r²SCAN+rVV10 run on Ag2InSnTe4 [I-42m, #121] finished: states at Fermi level with spin-orbit coupling = 0.36 per eV per atom
DFT (r2SCAN) run on KNaHfO3 [C2/c] finished: calculated least direct gap = 4.34 eV, calculated band gap with spin-orbit coupling = 4.31 eV
DFT (r2SCAN) run on Ca4Mg [C2/m] finished: elastic constant (C46) = 0.5 GPa
DFT (r2SCAN) run on PrCoIn5 [P4/mmm, #123] finished: electrons per atom (filled shells, Pr 5d) = 2.6, band centre from the Fermi level (filled shells, Pr 5d) = -2.37 eV, electrons per atom (filled shells, Co 3d) = 8.0, band centre from the Fermi level (filled shells, Co 3d) = -1.38 eV, electrons per atom (filled shells, In 5s) = 1.1, band centre from the Fermi level (filled shells, In 5s) = -5.70 eV